Simulation summary

Crystal  System  Method  ⁷³Ge NQCC (eQV_zz/h) [MHz]  Quadrupole asymmetry parameter  Spin-up minus spin-down electron count in the atom's Voronoi cell [electrons]  N_s↑ − N_s↓ in the atom's PAW sphere [electrons]  p-orbital spin population in the atom's PAW sphere [electrons]
rutile GeO₂  Ir_Ge, charge 0, spin 1/2, about D2h symmetry, nucleus: Ge with 6 O at 1.86 to 1.92 Å, 2.92 Å from the atom with the most spin, mean of 2 alike  HSE06 hybrid DFT  -23.3  0.79  -0.001  -0.001  -0.001